DFT results

HSE06, with r2SCAN's spin-orbit correction predicts that chalcopyrite BeGeP2 has a computed absorber band gap in the cell of 1.59 eV.

HSE06, with r2SCAN's spin-orbit correction gives ZnSb2O5 (space group Pbca) a computed absorber band gap in the cell of 2.54 eV.

HSE06, with r2SCAN's spin-orbit correction predicts that Rb2S3 (space group Cmc21) has a computed absorber band gap in the cell of 2.39 eV.

HSE06, with r2SCAN's spin-orbit correction predicts that CuP4Se4I (space group Cmce, orthorhombic) (light: 405, lifetime: 1, gap: HSE06, bands: semilocal, electron mobility: 5, hole mobility: 5) (remark: with an input set by hand) has a computed absorber band gap in the cell of 2.39 eV.

HSE06, with r2SCAN's spin-orbit correction gives CuGaTeS (space group Cc, monoclinic) a computed absorber band gap in the cell of 1.65 eV.

HSE06, with r2SCAN's spin-orbit correction predicts that Ga4SnSb2Se (space group I-42m, tetragonal) has a computed absorber band gap in the cell of 0.56 eV.

HSE06, with r2SCAN's spin-orbit correction predicts that TiGeO3 (space group R-3, rhombohedral) has a computed absorber band gap in the cell of 1.84 eV.

HSE06, with r2SCAN's spin-orbit correction and a shift set by hand gives Bi2InSe4I (space group C2/m, monoclinic) (light: 638, lifetime: 1, gap: HSE06, bands: semilocal, shift: -0.088) (remark: with an input set by hand) a computed absorber band gap in the cell of 1.25 eV.